DFT results

We ran r2SCAN meta-GGA on an O atom (neighbours Ga at 1.81 Å (which has 4 O), Ga at 1.89 Å (5 O), Ga at 2.03 Å (5 O); 2.26 Å from the defect) at an O vacancy (charge +2; the missing O was bonded to 3 Ga; nearest metals Ga at 2.2 Å, Ga at 2.5 Å, Ga at 2.6 Å, Ga at 3.1 Å and Zn at 3.1 Å) in amorphous gallium zinc oxide with an atomic Ga:Zn ratio of 5:1 (remark: not checked against measurements; a learned potential made the glass; without the cell's charged background, about 0.2 eV higher per unit of positive charge; with the core hole its sign may differ) and found that its initial-state O 1s core-level shift (CLS) from the mean O binding energy in the defect-free film is 0.46 eV and its initial-state O 1s core-level shift (CLS) from the same atom's binding energy in the pristine structure is 0.76 eV. We ran r2SCAN meta-GGA on an O atom (bonded to 1 In and 2 Ga; 3.40 Å from the defect) at an O vacancy holding one H (charge +1; as H on metal; the missing O was bonded to 2 Ga and 1 Zn; nearest metals Zn at 1.6 Å, Ga at 1.7 Å, Ga at 3.1 Å, Ga at 3.1 Å and Ga at 3.3 Å) in amorphous indium gallium zinc oxide with an atomic ratio of In:Ga:Zn = 1:4:1 (remark: not checked against measurements; a learned potential made the glass; without the cell's charged background, about 0.2 eV higher per unit of positive charge; with the core hole its sign may differ) and found that its initial-state O 1s core-level shift (CLS) from the mean O binding energy in the defect-free film is -0.10 eV and its initial-state O 1s core-level shift (CLS) from the same atom's binding energy in the pristine structure is -0.71 eV. When an O atom (bonded to 1 In and 3 Zn; 3.06 Å from the defect) at interstitial H (charge +1; as a hydroxyl; nearest metals Zn at 2.3 Å, Zn at 2.3 Å, Zn at 2.6 Å, In at 2.6 Å and In at 2.8 Å) in amorphous indium zinc oxide with an atomic In:Zn ratio of 1:1 is calculated with r2SCAN meta-GGA (remark: not checked against measurements; a learned potential made the glass; without the cell's charged background, about 0.2 eV higher per unit of positive charge; with the core hole its sign may differ), the initial-state O 1s core-level shift (CLS) from the mean O binding energy in the defect-free film is 0.25 eV and the initial-state O 1s core-level shift (CLS) from the same atom's binding energy in the pristine structure is -0.03 eV. We ran r2SCAN meta-GGA on an O atom (bonded to 2 Ga and 1 Zn; 3.72 Å from the defect) at an O vacancy holding one H (charge +1; as H on metal; the missing O was bonded to 1 In, 1 Ga and 1 Zn; nearest metals Ga at 1.8 Å, Zn at 2.3 Å, In at 2.6 Å, Ga at 3.2 Å and Zn at 3.3 Å) in amorphous indium gallium zinc oxide with an atomic ratio of In:Ga:Zn = 1:2:1 (remark: not checked against measurements; a learned potential made the glass; without the cell's charged background, about 0.2 eV higher per unit of positive charge; with the core hole its sign may differ) and found that its initial-state O 1s core-level shift (CLS) from the mean O binding energy in the defect-free film is 0.18 eV and its initial-state O 1s core-level shift (CLS) from the same atom's binding energy in the pristine structure is 0.04 eV.